DFT results

formula	symmetry	system	method	remark	result
Li₁₅Si₄	I4̄3d, #220	neutral missing lithium atom (V(Li)) (13-fold site), 38-atom cell	PBE+D4	doubtful	average DOS within approximately ±0.4 eV of the Fermi level 0.300 states/eV per atom
ordered SnS₁.₅Se₀.₅	Ima2, #46	bismuth substituting for selenium (Bi(Se)), 1 in 4	DFT-PBE	doubtful	energy of substitution 1.4 eV